DFT results

The etch step (*N)2(*NH)SiF + H2O(g) → (*N)2SiF(OH)···*NH2 (H2O adding across the Si-N back bond (to *NH); biaxially strained by +2%) on (0001) face of beta-Si3N4 carrying 6.0 NH2 and 6.0 NH groups per square nanometer (cell area 1.56 nm²) was studied in r2SCAN+rVV10 (remark: charges from the smooth valence density), where its atoms-in-molecules charge on the reacting silicon atom in the transition structure equals 3.14 e, its atoms-in-molecules charge on the reacting nitrogen atom in the transition structure equals -1.92 e, its atoms-in-molecules charge on the reacting oxygen atom in the transition structure equals -1.41 e and its atoms-in-molecules charge on the reacting hydrogen atom in the transition structure equals 0.58 e.
Within HSE06-D3//r2SCAN+rVV10, adsorbed HCOOH on clean MgO(100) (molecular adsorbate, areal density 0.71 nm⁻²) (remark: at best metastable, as a reacted form is lower in r2SCAN+rVV10) is found to have a ΔE_ads (negative means binding) of -0.67 eV.
the Σ3 asymmetric [1-10] tilt GB with boundary planes (22-1) and (001) in CsCl-type RuAl was studied in DFT (PBEsol) (remark: not checked against measurements), where its ideal work of separation equals 3.83 J/m^2.
Within RPBE//rev-vdW-DF2, the reaction Al(CH3)* + H* → Al* + CH4* on Mo(110) (remark: this method puts whole depositions too far uphill) is found to have a reaction energy E_rxn, non-interacting separate adsorbates of 0.66 eV.